First-principles data

transition-state theory with Eckart tunneling on PW6B95-D3(BJ)//ωB97X-D3(BJ) gives the gas-phase reaction CH3CH2SH + Si(OH)3(Si(OH)3) → SiH(OH)3 + Si(OH)3(SCH2CH3) (second reactant: a molecular model of an oxygen vacancy, which is an Si-Si bond; surface modeled: silica) (remark: not checked against measurements) a log10 of the rate constant in cm³ molecule⁻¹ s⁻¹ (100 °C, high-pressure limit) of -38.5, a log10 of the rate constant in cm³ molecule⁻¹ s⁻¹ (200 °C, high-pressure limit) of -33.7, a log10 of the rate constant in cm³ molecule⁻¹ s⁻¹ (300 °C, high-pressure limit) of -30.6 and a log10 of the rate constant in cm³ molecule⁻¹ s⁻¹ (400 °C, high-pressure limit) of -28.4.
transition-state theory with Eckart tunneling on PBE0-D3(BJ)//ωB97X-D3(BJ) predicts that the gas-phase ligand-exchange reaction TiF₄ + Zn(C₂H₅)₂ → Ti(C₂H₅)F₃ + Zn(C₂H₅)F (remark: not checked against measurements) has a log10 of the rate constant in cm³ molecule⁻¹ s⁻¹ (100 °C, high-pressure limit) of -18.2, a log10 of the rate constant in cm³ molecule⁻¹ s⁻¹ (200 °C, high-pressure limit) of -17.5, a log10 of the rate constant in cm³ molecule⁻¹ s⁻¹ (300 °C, high-pressure limit) of -17.0 and a log10 of the rate constant in cm³ molecule⁻¹ s⁻¹ (400 °C, high-pressure limit) of -16.7.
transition-state theory with Eckart tunneling on CCSD(T)//ωB97X-D3(BJ) gives the gas-phase ligand exchange TaCl5 + Si2H6 → TaHCl4 + SiH3SiH2Cl (remark: not checked against measurements; its basis overbinds saddles with such heavy atoms, so the barrier is probably too low) a log10 of the rate constant in cm³ molecule⁻¹ s⁻¹ (100 °C, high-pressure limit) of -25.3, a log10 of the rate constant in cm³ molecule⁻¹ s⁻¹ (200 °C, high-pressure limit) of -22.9, a log10 of the rate constant in cm³ molecule⁻¹ s⁻¹ (300 °C, high-pressure limit) of -21.4 and a log10 of the rate constant in cm³ molecule⁻¹ s⁻¹ (400 °C, high-pressure limit) of -20.3.
transition-state theory with Eckart tunneling on PBE0-D3(BJ)//ωB97X-D3(BJ) predicts that the gas-phase proton-transfer reaction SiH₂Cl₂ + HI → SiH₂ClI + HCl (remark: the same calculation in ωB97M-V missed its lab check on rates) has a log10 of the rate constant in cm³ molecule⁻¹ s⁻¹ (100 °C, high-pressure limit) of -32.1, a log10 of the rate constant in cm³ molecule⁻¹ s⁻¹ (200 °C, high-pressure limit) of -28.0, a log10 of the rate constant in cm³ molecule⁻¹ s⁻¹ (300 °C, high-pressure limit) of -25.3 and a log10 of the rate constant in cm³ molecule⁻¹ s⁻¹ (400 °C, high-pressure limit) of -23.4.
transition-state theory with Eckart tunneling on PW6B95-D3(BJ)//ωB97X-D3(BJ) gives the gas-phase ligand-exchange reaction MoOCl₃ + SiH₂I₂ → MoOCl₂I + SiH₂ClI (remark: not checked against measurements) a log10 of the rate constant in cm³ molecule⁻¹ s⁻¹ (100 °C, high-pressure limit) of -18.9, a log10 of the rate constant in cm³ molecule⁻¹ s⁻¹ (200 °C, high-pressure limit) of -18.3, a log10 of the rate constant in cm³ molecule⁻¹ s⁻¹ (300 °C, high-pressure limit) of -17.9 and a log10 of the rate constant in cm³ molecule⁻¹ s⁻¹ (400 °C, high-pressure limit) of -17.6.
transition-state theory with Eckart tunneling on r²SCAN-D4//ωB97X-D3(BJ) gives the gas-phase reaction Si(CH3)3(NHSi(CH3)3) + Si(OH)(OSiH3)3 → Si(OH)(CH3)3 + Si(CH3)3(NHSi(OSiH3)3) (second reactant: a molecular model of a lone silanol; surface modeled: silica) (remark: not checked against measurements) a log10 of the rate constant in cm³ molecule⁻¹ s⁻¹ (100 °C, high-pressure limit) of -33.6, a log10 of the rate constant in cm³ molecule⁻¹ s⁻¹ (200 °C, high-pressure limit) of -30.6, a log10 of the rate constant in cm³ molecule⁻¹ s⁻¹ (300 °C, high-pressure limit) of -28.6 and a log10 of the rate constant in cm³ molecule⁻¹ s⁻¹ (400 °C, high-pressure limit) of -27.2.
transition-state theory with Eckart tunneling on PBE0-D3(BJ)//ωB97X-D3(BJ) predicts that the gas-phase protolysis Pt(CH3)3Cp + HCl → Pt(CH3)2CpCl + CH4 (remark: the same calculation in ωB97M-V missed its lab check on rates) has a log10 of the rate constant in cm³ molecule⁻¹ s⁻¹ (100 °C, high-pressure limit) of -30.9, a log10 of the rate constant in cm³ molecule⁻¹ s⁻¹ (200 °C, high-pressure limit) of -27.3, a log10 of the rate constant in cm³ molecule⁻¹ s⁻¹ (300 °C, high-pressure limit) of -24.9 and a log10 of the rate constant in cm³ molecule⁻¹ s⁻¹ (400 °C, high-pressure limit) of -23.3.
transition-state theory with Eckart tunneling on PBE0-D3(BJ)//ωB97X-D3(BJ) gives the gas-phase ligand exchange Al(CH3)3 + Si2H6 → AlH(CH3)2 + CH3SiH2SiH3 (remark: not checked against measurements) a log10 of the rate constant in cm³ molecule⁻¹ s⁻¹ (100 °C, high-pressure limit) of -25.5, a log10 of the rate constant in cm³ molecule⁻¹ s⁻¹ (200 °C, high-pressure limit) of -23.2, a log10 of the rate constant in cm³ molecule⁻¹ s⁻¹ (300 °C, high-pressure limit) of -21.7 and a log10 of the rate constant in cm³ molecule⁻¹ s⁻¹ (400 °C, high-pressure limit) of -20.6.